Simulation summary

monoclinic NiCu2Ag2 (Cm) by RPA@r2SCAN → formation energy referenced to the I4/m phases of NiCu4 and NiAg4 58.59 meV/atom